Calculated properties

At the optB88-vdW//rev-vdW-DF2 level, the bond-breaking step N<sub>2</sub>H<sub>4</sub>* → NH<sub>2</sub>NH* + H* on chlorine-precovered iridium (111), 7.8 Cl nm⁻² (slab cell with a surface area of 1.03 nm²) (remark: not checked against measurements; the layer rearranges into a higher form than its reference, and a lower one may exist; the search may have missed a lower arrangement of the layer) shows a reaction energy with each species adsorbed separately of 0.83 eV.

According to DFT-PBEsol, Rh impurity at the coincidence-matched Cu(111)/Ta(110) (bcc) heterointerface (one solute atom per 0.78 nm², with Ta strained 3.1% and -2.7% to fit a 14:10 surface-cell match at 10.2° rotation) (remark: the same calculation in r2SCAN missed its lab check; an idealized interface, with no sites tried inside the Ta; the conductor would break within itself first) has a change in ideal work of separation per segregant atom, Rice-Wang thermodynamic model, segregant on the Cu fracture surface (negative if embrittling) of 0.99 eV.

According to transition-state theory on HSE06-D3(BJ)//r2SCAN+rVV10, the etch step (*O)SiF3 + HCl(g) + H2O(g) → *OH + H2O(g) + SiClF3(g) (HCl breaking the last Si-O back bond, with H2O as the proton's relay; once the site has reacted with 1 HF) on α-quartz SiO<sub>2</sub>(0001) surface with 9.7 geminal OH groups per nm² (A<sub>cell</sub> = 1.44 nm²) (remark: r2SCAN+rVV10 missed its lab check on barriers; a proton is already shared or passed in the adsorbed state; the products lie above the transition state) has a log10 of the forward rate constant (s⁻¹) at 25 °C, starting from the adsorbed reactant of -13.4.

According to r2SCAN ΔSCF, the Zn<sub>In</sub>–W<sub>In</sub> center in bixbyite indium oxide (charge +2, on the In site with 6 O at 2.13 to 2.23 Å, atom: W with 6 O at 1.83 to 2.14 Å, part of the defect) (remark: such values missed their lab check, which had only other elements) has a W 4f core-level binding energy shift relative to substitutional W on the In site in charge state +3 of -0.52 eV, a W 4f initial-state CLS vs. W_In (q = +3) of -0.55 eV and a final-state component of the W 4f CLS (vs. W_In with q = +3) of 0.03 eV.

According to r2SCAN on HSE06 geometries, the Hf<sub>Zr</sub>–Cl<sub>O</sub> center in monoclinic zirconia in P2<sub>1</sub>/c (charge 0, spin 1/2, on the O site with 3 Zr at a mean 2.09 Å, about C1 symmetry, nucleus: Zr with 7 O at 2.06 to 2.30 Å, 3.3 Å from the atom with the most spin) (remark: not checked against measurements) has a quadrupole interaction constant eQV_zz/h for zirconium-91 of -20.5 MHz.

At the ωB97X-D3(BJ) level, the gas-phase reaction RuOF<sub>4</sub> + H<sub>2</sub>O<sub>2</sub> → RuO(OOH)F<sub>3</sub> + HF shows an entropy change of the reaction at 298 K and 1 bar of -12.3 J/(mol K) and a ΣZPE(products) − ΣZPE(reactants) of -4.8 kJ mol⁻¹.

According to one-shot HSE06 on r2SCAN+rVV10 orbitals and geometries, a free-standing (10-10) film of 6 cation layers cut from wurtzite (P63mc) AlN (3×2 cell, bare, doped with 1 Y for Al per 92 Å² cell, dopants in the second cation layer) (remark: the same calculation in r2SCAN+rVV10 missed its lab check) has a segregation energy relative to the middle of the film (negative = favorable) of -0.344 eV per Y.

At the r2SCAN ΔSCF level, Cl on C's site next to Mg on Si's site in 4H-SiC in P63mc (4H polytype, charge +1, on the C site with 4 Si at 1.89 Å and the Si site with 4 C at 1.89 to 1.90 Å, atom: Mg with 3 C at 2.01 Å and 1 Cl at 2.33 Å, part of the defect) (remark: such values missed their lab check, which had only other elements; the frozen core may make Mg's shifts 10 to 20% too large) shows a Mg 2p core-level binding energy shift relative to substitutional Mg on the Si site in charge state -2 of 1.70 eV, a Mg 2p initial-state CLS vs. Mg_Si (q = -2) of 1.66 eV and a final-state component of the Mg 2p CLS (vs. Mg_Si with q = -2) of 0.04 eV.

At the DD-r2SCAN level, the Se<sub>Si</sub>–Au<sub>Si</sub> center in silicon (most stable geometry for each charge state) shows a lowest eigenvalue of the elastic dipole tensor in charge state -1, with the Fermi level at the VBM (positive for lattice expansion) of 4.1 eV, an intermediate principal component of the defect elastic dipole in charge state -1, Fermi energy at the valence-band maximum, positive for a defect that expands the host of 5.3 eV and an elastic dipole tensor, max. principal value (q = -1, E<sub>F</sub> at VBM, > 0 for expansion) of 5.3 eV.

At the HSE06 ΔSCF on r2SCAN geometries level, the nearest metal to an H on metal at an O vacancy holding two H (charge 0) in amorphous In-Ga oxide (In:Ga = 1:5) (remark: not checked against measurements; a learned potential made the glass; some sites include a lasting rearrangement of the glass) shows a site-averaged Ga 2p CLS (16 Ga sites, site BE minus mean Ga BE in the defect-free film) of -0.29 eV, a minimum Ga 2p core-level binding-energy shift over 16 Ga sites (relative to the Ga mean in the defect-free film) of -0.90 eV, a maximum ΔE<sub>B</sub>(Ga 2p) over 16 Ga-occupied sites, referenced to the mean for Ga in the defect-free film of 0.29 eV, a Ga 2p binding energy shift scatter (1σ, 16 sites where the selected atom is Ga) of 0.35 eV, an average Ga 2p BE shift for the 5 sites with 3 O and 1 H nearest neighbors (vs. the Ga mean in the defect-free film) of -0.17 eV and an average Ga 2p BE shift for the 10 sites with 4 O and 1 H nearest neighbors (vs. the Ga mean in the defect-free film) of -0.33 eV.

At the DD-r2SCAN level, the Sr<sub>Hf</sub>–Sn<sub>Hf</sub> center in baddeleyite-type hafnium oxide (most stable geometry for each charge state) (remark: not checked against measurements) shows a lowest eigenvalue of the elastic dipole tensor in charge state -2, with the Fermi level at the VBM (positive for lattice expansion) of 14.2 eV, an intermediate principal component of the defect elastic dipole in charge state -2, Fermi energy at the valence-band maximum, positive for a defect that expands the host of 17.2 eV and an elastic dipole tensor, max. principal value (q = -2, E<sub>F</sub> at VBM, > 0 for expansion) of 32.8 eV.

At the PBEsol on rescaled r2SCAN geometries level, the V_Ta–O complex in TiTaN<sub>2</sub> in I4<sub>1</sub>/amd (O next to 1 Ti and 2 Ta and 3 N, one Ti atom moved from its own site to a site of Ta, including the vacancy's formation, O taken from H2O with release of H2, removed Ta referred to the pure element) (remark: not checked against measurements; the real crystal is probably full of vacancies, unlike this ideal one) shows a solution energy E<sub>sol</sub> excluding zero-point energy of 3.38 eV and a solution energy with zero-point vibrational energy (ZPVE) evaluated at the r2SCAN level of 3.19 eV.

At the RPBE on rescaled r2SCAN geometries level, a free-standing wire, 0.95 nm across and running along [001], of platinum silicide in Pnma (28 atoms per unit cell, composition Pt<sub>14</sub>Si<sub>14</sub>) (remark: this method missed its lab check on elements' work functions; partly reconstructed from the ideal cut) shows an electron work function of 4.52 eV.

According to transition-state theory on PBEsol with r2SCAN+rVV10's prefactor, a single Os adatom at an A step (with a square microfacet) of Os(0001) (remark: the same calculation in r2SCAN+rVV10 missed its lab check on barriers) has a step-down hop rate per path at 25 °C of 7.5e-08 s⁻¹, a step-down hop rate per path at 100 °C of 0.00071 s⁻¹, a step-down hop rate per path at 250 °C of 24 s⁻¹ and a step-down hop rate per path at 400 °C of 7900 s⁻¹.

According to RPBE//rev-vdW-DF2, an adlayer of atomic P on Rh(100) (1.16 nm² cell) has an average formation energy per adsorbate with respect to PH<sub>3</sub> and H<sub>2</sub> gases, 10.3 adsorbates/nm² of -1.54 eV and an average formation energy per adsorbate with respect to PH<sub>3</sub> and H<sub>2</sub> gases, 13.8 adsorbates/nm² of -1.01 eV.

At the r2SCAN+rVV10 level, α-PbO2-type TiO2 with 2 Sc for Ti and 1 Mo for Ti in 16 formula units (lowest arrangement found, stress-free, space group P1) (remark: not checked against measurements; the α-PbO2-type cell's phonons weren't tested) shows a smallest of the lattice parameters a, b and c of 4.575 Å, an intermediate lattice parameter of 4.935 Å, a largest unit cell length of 5.536 Å, a cell volume per formula unit of 31.25 Å3 and a max. displacement from ideal site of 0.22 Å.